Calculated properties

r²SCAN+rVV10 run on (101)-oriented α-cristobalite SiO2 with a single-silanol surface concentration of 4.9 × 10¹⁴ cm⁻², surface O atom (bonded to Si, and to Si of the adsorbate; 0.4 Å below the adsorbate-free surface's top heavy atom) beside the adsorbed product of the step O-SiPh(OMe)2* + H2O → O-SiPh(OH)(OMe)* + MeOH (earlier: SiPh(OMe)3 binds at O-H and loses OMe as MeOH), θ = 0.61 nm⁻² (remark: the product may have lower forms) finished: bond length O-Si = 1.61 Å, bond length O-Si (to the adsorbate) = 1.62 Å